hexagonal Mg-Zn compound Mg5Zn(11-20) surface (P-6m2), 4.7 Å film
functional: DFT (r2SCAN)
remark: doubtful
N(E) within ~0.2 eV of EF: 0.538 states/eV per atom

RbKSe5 (Cm), (010) surface, 16.8 Å film
functional: hybrid DFT (HSE06)
surface energy σ: 0.18 J/m2

HfZrNbS6 (P312), sheet, 1 layer
functional: rVV10
E_form: -1.38 eV per atom

tetragonal titanium telluride (TiTe4) (P4/mcc)
functional: hybrid DFT (HSE06)
N(E) within ~0.2 eV of EF: 0.137 states/eV per atom

NiAg2CuO4 (P2/m)
functional: vdW-DF
N(E) within ~0.4 eV of EF: 0.592 states/eV per atom

orthorhombic Cu-Al-Ga compound Cu5Al2Ga (Fmmm)
functional: DFT (r2SCAN)
N(E) within ~0.4 eV of EF: 0.197 states/eV per atom

ZrSiO4 (I41/amd), Bi substituting for Si, 1 in 8
functional: DFT-PBEsol
net magnetic moment of the simulation cell (spin only): 1 μB
highest spin moment of any atom: 0.165 μB

orthorhombic Al3GaN2Sb2 (Cmm2), substitutional germanium impurity at the antimony site, 1 in 8
functional: DFT (r2SCAN)
N(E) within ~0.4 eV of EF: 0.232 states/eV per atom

hexagonal calcium platinum phosphide (CaPtP) (P-6m2), (11-20) surface plane, 4.0 Å film
functional: hybrid DFT (HSE06)
remark: doubtful: it includes the strain energy of another functional's geometry
surface energy σ: 1.14 J/m2

D88 Ti5Si3, substitutional carbon impurity at the silicon site, 5.56% C
functional: r2SCAN+D3(BJ)-ATM
N(E) within ~0.4 eV of EF: 0.629 states/eV per atom

triclinic AgCuN2C2O2 (P-1)
functional: rev-vdW-DF2
median of the energy distribution of optical transitions: 4.738 eV

rhombohedral zirconium titanium arsenide (ZrTiAs2) (R3m), (11-20) surface plane, 5.5 Å film
functional: MS-B86bl
calculated bandgap energy: 0.00 eV

Mg-Zr-Zn compound MgZrZn2, (110)-oriented film, about 12 Å thick
functional: DFT (r2SCAN)
N(E) within ~0.2 eV of EF: 0.486 states/eV per atom

monoclinic Au-Ag-In compound Au4Ag5In(100) surface (C2/m), 7.2 Å film
functional: SG4
remark: doubtful
N(E) within ~0.2 eV of EF: 0.245 states/eV per atom

tetragonal Ta-Nb compound Ta4Nb(001) surface (I4/m), 8.2 Å film
functional: DFT (r2SCAN)
avg. NN distance rNN: 2.748 angstrom
height difference between the highest and lowest nuclei in the film: 6.327 angstrom
minimum interatomic distance: 2.707 angstrom

cubic vanadium tungsten germanide (V6WGe) (Pm-3)
functional: TM
N(E) within ~0.4 eV of EF: 0.921 states/eV per atom

hexagonal lanthanum zinc silicide (La4Zn3Si5) (P-6m2), substitutional copper impurity at the zinc site (site 1 of 2), 1 in 9
functional: optB88-vdW
remark: doubtful: it includes the strain energy of another functional's geometry
substitution energy E_sub: 0.13 eV

TaTe3 (P21/m), neutral Te vacancy (site 5 of 6), 32-atom cell
functional: vdW-DF-cx
highest spin moment of any atom: 0.004 μB

monoclinic GaAlIn2Se3Te (Pm)
functional: r2SCAN+D3(BJ)
hole effective mass (harmonic mean over directions): 0.320 m₀
Voigt–Reuss–Hill shear modulus: 16.08 GPa
Hill Young's modulus EH: 40.06 GPa
In2Ga2Se3Te–In2Al2Se3Te mixing energy (Pm endmembers as reference): -3.888 meV/atom
νH: 0.245

Zr6SiSb2 (P31m), neutral Sb-on-Zr antisite (11-fold site), 27-atom cell, from the pure elements
functional: DFT (r2SCAN)
E_form: 1.97 eV

Zr2CoNi9 (P4/mmm)
functional: DFT (r2SCAN)
N(E) within ~0.4 eV of EF: 0.592 states/eV per atom
spin polarization P close to the Fermi level: -66.70 %
highest spin moment of any atom: 2.221 μB

AgInSeTe (R3m), (11-20) surface, 6.7 Å film
functional: DFT-PBEsol
calculated bandgap energy: 0.45 eV

V2IrCoGe2 (Pm), W substituting for V (site 2 of 8), 1 in 16
functional: DFT (r2SCAN)
cell length a: 6.940 angstrom
cell length b: 3.985 angstrom
unit-cell parameter c: 13.24 angstrom
doped-site bond distance d_avg, averaged over the 10 nearest neighbours: 2.724 angstrom
ΔV/V (per-atom volumes): 0.461 %

rhombohedral yttrium manganese sulfide (Y3Mn3S8) (R-3m), neutral manganese monovacancy (4-fold site), 28-atom cell, from the pure elements
functional: DFT (r2SCAN)
remark: not the ground state; doubtful: it includes the strain energy of another functional's geometry
E_form: 3.42 eV